First-principles data

Sc6Mg2O (Fm-3m) was studied in BEEF-vdW (remark: without LO-TO splitting), where its highest optical phonon frequency at Γ equals 339 1/cm. IrMo2O6 (P-3m1) (at p = 5 GPa) was studied in SCAN (remark: not the ground state), where its net magnetization equals 0.44 Bohr magnetons per atom.